Q: What does vdW-DF-cx give for monoclinic Cu₅AgO₂ (Cm, No. 8) (remark: doubtful: it includes the strain energy of another functional's geometry)?
A: The enthalpy of mixing ΔH_mix from the P3̄1m end members Ag₃O and Cu₃O is 35.56 meV per atom.